formula; symmetry; system; functional; remark; result
solid CB4F6O (SMILES [O+]#C[B-](B(F)F)(B(F)F)B(F)F); -; molecular crystal, space group P21/c, Z = 8 in the primitive cell; rev-vdW-DF2; this method missed its lab check on differences between like compounds; change in zero-point energy on sublimation -3.0 kJ/mol
antipolar orthorhombic (Pbca) HfO2 with Ti on 12.5% of the cation sites; -; clamped to the polar phase's (111) plane at +2% biaxial strain, in its own lowest orientation, one quasi-random Hf28Ti4O64 cell; DFT-PBEsol; not checked against measurements; "shortest edge of the pseudocubic cell 5.001 Å; middle edge of the pseudocubic cell 5.053 Å; longest edge of the pseudocubic cell 5.237 Å"
bare Cu(100); -; "S atom (in F3S, which has no bond to the surface; bonded to 3 F) of reacted SF6 (split into F3S (with no bond to the surface) and 3 × F (on Cu)), coverage 0.99 per nm²"; RPBE ΔSCF on r2SCAN+rVV10 geometries; "its lab check passed, but had no case like this; other products may be lower; a charge-transfer final state, so the main line may lie higher"; core-level S 2p3/2 binding energy (from the Fermi level, calibrated to one measured line) 168.33 eV
AlRh; #221; Ir dopant on a Rh site, Δμi ≤ 0 and vacancy E_f ≥ 0 as the only bounds on the rich limits, no limits from other compounds; RPBE on r2SCAN geometries; not checked against measurements; "solution energy (Rh-rich, Ir from bulk Ir) 0.03 eV; solution energy (Al-rich, Ir from bulk Ir) -1.55 eV"
rutile (TiO2); -; Ir dopant on a Ti site, overall spin moment 3 μB when the defect charge is +2, 2 μB when it is +1; HISS; depends on the cell's size; "mass-weighted displacement ΔQ between the charge states (+2/+1) 1.52 amu^½ Å; largest displacement of an atom between the charge states (+2/+1) 0.09 Å"
a-Ga-Zn-O (cation ratio Ga:Zn = 2:1); -; Zn atom (bonded to 4 O at 1.89 to 2.25 Å), pristine structure from quench run 7; LAK on r2SCAN geometries; "such values missed their lab check; a learned potential made the glass"; quadrupole coupling C_Q of ⁶⁷Zn 42.3 MHz
NH3 on NH-precovered Rh(211) (9.4 NH/nm²); -; supercell area of 1.07 nm²; RPBE//rev-vdW-DF2; "the same calculation in rev-vdW-DF2 missed its lab check on clean surfaces; it binds differently on the clean surface"; change in adsorption energy from the clean surface (positive if weaker) 0.51 eV
CH3Cl* → CH3* + Cl* on the Al-terminated NiAl(100) surface; -; -; harmonic transition-state theory on RPBE//rev-vdW-DF2; -; "log10 of the forward rate constant in s⁻¹ (200 °C) 11.6; log10 of the forward rate constant in s⁻¹ (300 °C) 12.0; log10 of the forward rate constant in s⁻¹ (400 °C) 12.2; log10 of the backward rate constant in s⁻¹ (300 °C, per site at unit coverages) -10.7; log10 of the reaction probability per collision from the gas (300 °C) -3.3"
α-Al2O3; -; Y–Ga complex (Y_Al–Ga_Al), charge -2, atom: Y with 6 O at 2.15 to 2.21 Å and 1 Ga at 2.60 Å, part of the defect; r2SCAN ΔSCF; such values missed their lab check, which had only other elements; "core-level Y 3d binding-energy shift (relative to Y on Al's site at charge 0) -2.79 eV; initial-state part of the Y 3d shift (relative to Y on Al's site at charge 0) -2.25 eV; final-state (screening) part of the Y 3d shift (relative to Y on Al's site at charge 0) -0.54 eV"
the aqueous cleavage of the Si-O bond of Si(CH3)2(OH)-OSi(OH)3 (a cluster model of a low-k organosilicate) by HF with H3PO4; -; 3 further explicit waters, etchant at 1 mol/L, its parts already together, associative path; B3LYP-D4/C-PCM; this method missed its lab check; Gibbs energy rise at 25 °C (between the two points that set ωB97M-V's barrier) 65.9 kJ/mol
Si2Cl6 on Si(111) terminated by one Cl atom per surface Si atom; -; intact molecule, surface coverage 0.87 nm^-2; r2SCAN+rVV10; -; "deformation energy of the surface 0.00 eV; deformation energy of the adsorbate 0.00 eV; interaction energy of the deformed adsorbate and surface -0.36 eV; nonlocal dispersion term of the adsorption energy -0.28 eV"
Nb/1T-HfSe2 monolayer with one upper-face Se monovacancy (one Nb atom, no substrate); -; -; HSE06+rVV10 on r2SCAN+rVV10 geometries; "the same calculation in r2SCAN+rVV10 missed its lab check; may not be converged"; energy relative to an adatom on the pristine sheet (at the transition state for passing through) 1.77 eV
ordered Mg0.5Zn0.5O; #26; Ba dopant on a Zn site, chemically ordered alloy; DD-RSH-CAM; -; "distance from the Ba atom to its nearest neighbour, O (charge +1) 2.37 Å; displacement of the Ba atom from the lattice site (charge +1) 0.16 Å; distance from the Ba atom to its nearest neighbour, O (charge 0) 2.41 Å; displacement of the Ba atom from the lattice site (charge 0) 0.04 Å"
reaction NbH3Cp2* → NbH2Cp2* + H* on Si-terminated NbSi2(10-12) precovered with 4.9 I per nm²; -; supercell area of 2.05 nm²; r2SCAN+rVV10//rev-vdW-DF2; "the same calculation in rev-vdW-DF2 missed its lab check on clean surfaces' barriers; the surface itself rearranges"; activation barrier from the adsorbed reactant 0.79 eV
amorphous In-Ga oxide (In:Ga = 1:2); -; "Ga atom (bonded to 4 O; to 5 O without the defect; 2.70 Å from the defect) at an O vacancy holding two H (charge +2; as one H on metal and a hydroxyl; the missing O was bonded to 2 In and 1 Ga; nearest metals Ga at 1.9 Å, In at 2.3 Å, In at 2.4 Å, In at 3.4 Å and Ga at 3.5 Å)"; HSE06 on r2SCAN geometries; "such values missed their lab check; a learned potential made the glass; includes a lasting rearrangement of the glass; the sign means little, as η is near 1"; quadrupole coupling C_Q of ⁷¹Ga -29.6 MHz
cleavage of CH2CH* into CH2C* + H* on a D0₂₃ ZrAl3(110) slab terminated by Al; -; -; rev-vdW-DF2; not checked against measurements; reaction energy (each species adsorbed separately) 0.07 eV